- CH₂CH + O → CH₂C + OH reaction with all species adsorbed on Ir(111): harmonic transition-state theory on optB88-vdW//rev-vdW-DF2 (remark: the same calculation in rev-vdW-DF2 missed its lab check on barriers) 200 °C forward rate constant per site at unit coverages, log10(k/s⁻¹) 0.7, 300 °C forward rate constant per site at unit coverages, log10(k/s⁻¹) 2.9, 400 °C forward rate constant per site at unit coverages, log10(k/s⁻¹) 4.5, log10 of the reverse rate constant in s⁻¹ at 300 °C, per site at unit coverages 1.5
- amorphous InGaZnO4, O atom (bonded to 2 In and 1 Ga; 1.70 Å from the defect) at interstitial H (charge -1; as a hydroxyl; nearest metals Zn at 2.5 Å, Zn at 2.6 Å, In at 2.6 Å, In at 2.8 Å and Ga at 2.9 Å): HSE06 on r2SCAN geometries (remark: such values missed their lab check; a learned potential made the glass; metals trap two of the electrons, and in HSE06 such forms are almost never as stable as charge +1; includes a lasting rearrangement of the glass) ¹⁷O C_Q 3.51 MHz